First-principles data

## a shorted capacitor of polar (Pca21) Hf0.5Zr0.5O2 (111) between Ir(111) electrodes, 6 cation planes thick, ordered alloy, fcc Ir strained to fit the film, abrupt single-domain model, polarization counted from cubic fluorite, with 1/2 O removed and 1/2 F added for each outermost cation at its top interface, polarized toward the top interface, at the interface that the polarization points toward
r²SCAN+rVV10 results
remark: not checked against measurements
z(outermost O) − z(outermost cations) in the film (z pointing outward): 0.73 Å

## a shorted capacitor of polar (Pca21) ZrO2 (001) between Ti-ended TiN(111) electrodes, 8 cation planes thick, rock-salt TiN strained to fit the film, abrupt single-domain model, polarization counted from cubic fluorite, with 1/2 O added and 1/2 H added for each outermost cation at its top interface, polarized toward the top interface, at the interface that the polarization points toward
r²SCAN+rVV10 results
remark: not checked against measurements; the film reconstructed here
z(outermost O) − z(outermost cations) in the film (z pointing outward): 1.56 Å

## ferroelectric Pca2_1 Hf₀.₅Zr₀.₅O₂(001) film sandwiched between Ta-terminated TaN(111) electrodes under short-circuit conditions, 8 cation planes thick, ordered alloy, rock-salt TaN strained to fit the film, abrupt single-domain model, polarization counted from cubic fluorite, with 1/2 O added and 1/2 H added for each outermost cation at its top interface, polarized away from the top interface, at the interface that the polarization points away from
r²SCAN+rVV10 results
remark: not checked against measurements; an electrode reconstructed
z(outermost O) − z(outermost cations) in the film (z pointing outward): 1.79 Å